First-principles data

ωB97M-V//ωB97X-D3(BJ) gives the gas-phase dissociative electron attachment e⁻ + Sn(tBu)(NMe2)2 → Sn(tBu)(NMe2) + NMe2⁻ (remark: not checked against measurements) a thermochemical threshold E_th(0 K) of 0.73 eV.